Simulation summary

HSE06 gives BaMo6O10 in Pnma a theoretical smallest direct band-gap energy E_g,dir of 0.81 eV.